Simulation summary

crystal	system	theory	remark	O-H bond length (charge state +1) [Å]	harmonic O-H stretch wavenumber (charge state +1) [cm-1]	anharmonic O-H stretch wavenumber (charge state +1) [cm-1]	harmonic O-D stretch wavenumber (charge state +1) [cm-1]	anharmonic O-D stretch wavenumber (charge state +1) [cm-1]
near-interface Al_In plus H in an a-HfO2/a-In3GaZn2O8 stack	distance from interface 1 into the amorphous In3GaZn2O8: 6.9 Å	r²SCAN	one site in one model; this method missed its lab check	0.976	3516	3270	2560	2430